Computed values

According to DFT-PBE, the (11-20) surface plane of Sn$_{3}$CuAu$_{2}$ (#167) (7.4 Å film) (remark: doubtful) has an average DOS within approximately ±0.2 eV of the Fermi level of 0.579 states/eV per atom.

At the DFT-PBE level, the (010) surface plane of TiWHf$_{2}$C$_{4}$ (#12) (4.8 Å film) shows an average DOS within approximately ±0.2 eV of the Fermi level of 0.492 states/eV per atom.

According to DFT-PBE, a slab model of the (10-11) surface of Ga$_{2}$La (about 9 Å thick, with Ag for the outermost Ga) has an average DOS within approximately ±0.2 eV of the Fermi level of 0.852 states/eV per atom.

According to DFT-PBEsol, Ta$_{2}$TiN$_{3}$ (#139) has an average DOS within approximately ±0.2 eV of the Fermi level of 0.426 states/eV per atom.

According to DFT-PBEsol, the (11-20) surface plane of CoIrMn$_{2}$Ge$_{2}$ (#187) (6.2 Å film) has an average DOS within approximately ±0.2 eV of the Fermi level of 0.773 states/eV per atom, a spin polarization near the Fermi level of -15.41 % and a maximum local spin moment of 3.052 Bohr magnetons.

At the DFT (LDA) level, the (10-11) surface plane of rhombohedral antimony (#166) (14.4 Å film) shows an average DOS within approximately ±0.2 eV of the Fermi level of 0.144 states/eV per atom.

According to DFT-PBE, the (100) surface plane of Cu$_{2}$Ni (#71) (5.0 Å film) (remark: doubtful) has an average DOS within approximately ±0.2 eV of the Fermi level of 0.779 states/eV per atom.

According to vdW-DF, the (110) surface plane of NiCo$_{2}$Fe$_{3}$ (#123) (8.0 Å film) has an average DOS within approximately ±0.2 eV of the Fermi level of 0.702 states/eV per atom, a spin polarization near the Fermi level of -57.59 % and a maximum local spin moment of 2.898 Bohr magnetons.

At the DFT-PBEsol level, the (001) surface plane of AgZr$_{2}$ (#139) (17.9 Å film) shows an average DOS within approximately ±0.2 eV of the Fermi level of 1.053 states/eV per atom.

At the PBE+D3(BJ) level, a freestanding sheet of PtSn$_{2}$VS$_{8}$ (#3) (2 layers) (remark: doubtful: the cells may differ in a second way, such as a distortion that only some of them made, so their differences needn't come from the stated change) shows an average DOS within approximately ±0.2 eV of the Fermi level of 0.203 states/eV per atom.

At the DFT (LDA) level, dinickel boride (Ni$_{2}$B) (#140) shows an average DOS within approximately ±0.2 eV of the Fermi level of 0.633 states/eV per atom.

According to r2SCAN+SOC, the (0001) surface plane of Bi$_{2}$Sn$_{3}$ (#164) (7.0 Å film) (remark: doubtful: the k-mesh, or the interpolation on it, may be too coarse) has an average DOS within approximately ±0.2 eV of the Fermi level of 0.595 states/eV per atom.

According to DFT-PBE, YVSi2 (Pmc21) (remark: doubtful) has an average DOS within approximately ±0.2 eV of the Fermi level of 0.415 states/eV per atom.

At the DFT-PBEsol level, the (001) surface plane of CuCo (#10) (6.1 Å film) shows an average DOS within approximately ±0.2 eV of the Fermi level of 1.005 states/eV per atom, a spin polarization near the Fermi level of -65.86 % and a maximum local spin moment of 1.717 Bohr magnetons.

At the DFT-PBEsol level, hcp Cd (P63/mmc) (remark: doubtful) shows an average DOS within approximately ±0.2 eV of the Fermi level of 0.261 states/eV per atom and an average v$_{F}$ of 12.87 10⁵ m/s.

According to DFT-PBEsol, the (11-20) surface plane of titanium aluminide (TiAl) (#187) (8.5 Å film) has an average DOS within approximately ±0.2 eV of the Fermi level of 0.898 states/eV per atom.

At the rVV10 level, the (0001) surface of NbMo2 (P-3m1) (14.0 Å film) shows an average DOS within approximately ±0.2 eV of the Fermi level of 0.820 states/eV per atom.

At the DFT-PBEsol level, the (010) surface of W3MoSi8 (Immm) (11.7 Å film) shows an average DOS within approximately ±0.2 eV of the Fermi level of 0.483 states/eV per atom.

At the LDA+U level, the (001) surface of Ca2CuO3 (Immm) (12.0 Å film) (remark: doubtful) shows an average DOS within approximately ±0.2 eV of the Fermi level of 0.111 states/eV per atom.

At the DFT-PBE level, the (010) surface plane of Ru$_{4}$Nb$_{3}$Ta (#65) (18.0 Å film) shows an average DOS within approximately ±0.2 eV of the Fermi level of 0.877 states/eV per atom.

At the RPBE level, B2 ruthenium aluminide (#221) shows an average DOS within approximately ±0.2 eV of the Fermi level of 0.807 states/eV per atom and an average v$_{F}$ of 5.474 10⁵ m/s.

At the rVV10 level, a slab model of the (11-20) surface of dicalcium nitride (Ca$_{2}$N) (about 9 Å thick, with Sr for the outermost Ca) shows an average DOS within approximately ±0.2 eV of the Fermi level of 0.410 states/eV per atom.

According to DFT (LDA), the (010) surface plane of zirconium diphosphide (ZrP$_{2}$) (#62) (7.0 Å film) has an average DOS within approximately ±0.2 eV of the Fermi level of 0.305 states/eV per atom.

According to DFT (r2SCAN), the (11-20) surface plane of Al$_{3}$NiCoAg (#156) (8.4 Å film) has an average DOS within approximately ±0.2 eV of the Fermi level of 0.575 states/eV per atom.